Simulation summary

AgIn5Se8 (space group F-43m) | r2SCAN+rVV10 | net magnetization 0.00 μB/atom
magnesium cadmium nitride (Mg₄₅Cd₃N₃₂) (space group #146) | HSEsol | ΔH_f -0.77 eV per atom
B₃Be₁₂C₉GeN₃Si₈ (space group #157) | DFT (r2SCAN) | calculated density 3.09 g/cc | decomposition energy ΔE_d (compound minus competing phases) 97 meV atom⁻¹ | cohesion energy 5.56 eV per atom
zirconium selenide (Zr₂Se) (space group #58) | DFT (r2SCAN) | E_surf for the lowest-energy termination of the most easily formed face 0.84 J m⁻² | work function ϕ of the energetically favoured termination of the easiest-to-form crystal face 3.61 eV
tantalum molybdenum silicide (TaMo₄Si) (space group #131), (116) surface plane | DFT (r2SCAN) | surface energy γ 2.64 J m⁻²
La₂ZrBe₄ intermetallic (space group #166) | r2SCAN+rVV10 | shear modulus μ 43 GPa | elastic modulus (E) 103 GPa
BO₄V (space group #15) | DFT (r2SCAN) | atomic volume 12.6 Å³/atom
NaCaMgCo2Ge2 (space group P4/nmm) | r2SCAN+rVV10 | ΔH_f -0.26 eV per atom
Os₂TaAl intermetallic (space group #225), (221) surface plane | DFT (r2SCAN) | work function Φ 4.60 eV
YCrB4 (space group Pbam) | r2SCAN+rVV10 | largest atomic magnetic moment 1.63 Bohr magnetons | J_s 0.00 T | magnitude of the spin polarisation of the Fermi-level density of states 0.00 % | FM stabilisation energy against the most favourable competing order -219 meV per magnetic atom
O₁₉Sb₆Sr₄ (space group #197) | r2SCAN+rVV10 (remark: with most of the surface rearranged) | weighted surface energy γ̄ (Wulff shape) 1.46 J m⁻² | flatness of the Wulff construction 1 | Wulff shape elongation 1 | Wadell sphericity of the Wulff polyhedron 0.96 | formation energy at a particle size of 5 nm -2.047 eV per atom
AsLaOSn (space group #164) | r2SCAN+rVV10 | weighted surface energy γ̄ (Wulff shape) 0.47 J m⁻² | proportion of the equilibrium particle surface occupied by the dominant facet type 51 % | flatness of the Wulff construction 1.96 | Wulff shape elongation 1 | Wadell sphericity of the Wulff polyhedron 0.79 | formation energy at a particle size of 5 nm -1.875 eV per atom
CsO₃₂RbSb₂Te₆Zn₈ (space group #2) | r2SCAN, with faces that a learned potential relaxed and DFT didn't | formation energy of a 5 nm nanoparticle from MLIP-relaxed slabs (no DFT relaxation) -1.299 eV per atom
Bi₄La₂O₈Te (space group #123) | r2SCAN+rVV10 | shear modulus μ 27 GPa | elastic modulus (E) 70 GPa
Bi₂CTi₂ (space group #166), (0001) surface plane | vdW-DF-cx | work function Φ 4.19 eV
magnesium niobium oxide (MgNb₄O₈) (space group #216) | DFT (r2SCAN) | atomic volume 12.1 Å³/atom
scandium tungsten nitride (ScW₂N₄) (space group #58) | DFT (r2SCAN) | shear modulus μ 155 GPa | elastic modulus (E) 384 GPa
BNaO₄Si (space group #9) | DFT (r2SCAN) | net magnetization 0.00 μB/atom
nickel hafnium oxide (NiHf₁₁O₂₄) (space group #1) | DFT (r2SCAN) | net magnetization 0.00 μB/atom
Nd₂O₉Si₃ (space group #193) | hybrid DFT (HSE06) (remark: 4f levels left out) | calculated smallest direct band-gap energy E_g,dir 6.39 eV
platinum copper boride (Pt₂CuB) (space group #62) | DFT (r2SCAN) | net magnetization 0.00 μB/atom
beryllium aluminum oxide (BeAl₂O₄) (space group #227) | hybrid DFT (HSE06) | calculated smallest direct band-gap energy E_g,dir 8.65 eV; vs experiment: BeAl2O4 (chrysoberyl, Pnma): band gap = 9.0 eV (single crystal)
barium germanide (BaGe) (space group #14) | DFT (r2SCAN) | net magnetization 0.00 μB/atom
tantalum carbide (Ta₈C₅) (space group #186), (101̄1) surface plane | DFT (r2SCAN) | surface energy γ 2.76 J m⁻²